Computed values

formula & symmetry & case & theory & atomic volume [A^3/atom] \\
\hline
Al5P4Sb & R3m & +1% biaxial strain in the (0001) plane & r2SCAN & 22.4 \\